Crystal	Symmetry	Functional	Remark	Bulk over shear modulus	Longitudinal sound speed [km/s]	Transverse sound speed [km/s]	Mean sound speed [km/s]	Debye temperature [K]	Minimum lattice thermal conductivity [W/(m K)]
SrAg2In	P63/mmc, no. 194	r²SCAN	metallic, and in good metals electrons carry most of the heat	1.86	3.12	1.75	1.95	195	0.42
MnCr2TiO6	R3, no. 146	r²SCAN+U	-	2.24	8.22	4.34	4.86	666	2.0
CaLa2Ni4Al2	C2/m, no. 12	r²SCAN	metallic, and in good metals electrons carry most of the heat	3.22	4.36	2.04	2.30	254	0.65
HfCo2Al5	I4/mmm, no. 139	r²SCAN	metallic, and in good metals electrons carry most of the heat	1.36	6.54	3.98	4.40	542	1.4
Sc3NS2	P-3m1, no. 164	r²SCAN	metallic, and in good metals electrons carry most of the heat	1.49	8.00	4.76	5.27	631	1.6
Y2Ga7	P-3m1	r²SCAN	metallic, and in good metals electrons carry most of the heat	2.44	4.33	2.23	2.50	279	0.69
LiTl2ScCl6	Fm-3m	r²SCAN+rVV10	-	1.90	3.48	1.93	2.15	221	0.49
KHf2(AsO4)3	R-3c, no. 167	r²SCAN	-	2.58	5.89	2.98	3.34	393	1.0